Within LDA, a (001) slab of Pt<sub>2</sub>Ta (I4/mmm) (12.6-Å-thick slab) is found to have an E<sub>vac</sub> − E<sub>F</sub> of 5.7 eV.